Simulation summary

We ran DFT (r2SCAN) on Co5NiCu10 [Amm2] and found that its average DOS within approximately ±0.4 eV of the Fermi level is 0.651 states/eV per atom, its spin polarisation near the Fermi level is -57.57 %, its maximum site-projected spin moment is 1.954 μB and its E_mix (ref. Ni3Cu5 and Co3Cu5, both Fmmm) is 8.537 meV per atom.
When MgCr5TeSe7 [R3m] is calculated with DFT (r2SCAN), the V/N is 22.3 A^3/atom.
We ran MS1 on the Mg2La3In(110) surface [P4/mmm] (8.3 Å thick) and found that its theoretical E_g is 0.00 eV.
We ran DFT-PBEsol on the dizinc stannate(110) surface [Cmmm] (9.6 Å thick) and found that its ionisation energy is 6.56 eV. When Zn2SnO4 (Fd-3m) is measured, the ionisation energy is 7.94 eV.
When a Hf substitutional on Sn (HfSn) in stannite copper zinc tin sulphide (1/4 substitution) is calculated with hybrid DFT (HSE06), the a is 5.449 angstrom, the cell length c is 10.89 angstrom, the average distance from the dopant site to its 4 nearest neighbors is 2.407 angstrom and the ΔV_atom/V_atom is 0.094 %.
When MnRhTe [F-43m] is calculated with DFT-PBEsol, the elastic tensor component C12 is 113.8 GPa, the elastic tensor component C44 is 33.61 GPa, the maximum site-projected spin moment is 3.793 μB, the Poisson's ratio from the Hill-averaged bulk and shear moduli is 0.398, the aggregate compressional wave velocity V_P is 4.403 km s⁻¹ and the aggregate shear-wave velocity V_S is 1.810 km s⁻¹.
When neutral antisite Cu on the Pt sublattice (CuPt) (site 3 of 4) in Pt9CuSn2 [P4/mmm] (pure-element reservoirs, 24-atom supercell) is calculated with hybrid DFT (HSE06) (remark: doubtful: it includes the strain energy of another functional's geometry), the energy of formation is 0.04 eV.
We ran CAM-B3LYP on InGa7P2As6 [Cmm2] and found that its theoretical maximum gap around the Fermi energy is 3.721 eV and its theoretical ε(lowest unoccupied) − ε(highest occupied) is 3.721 eV.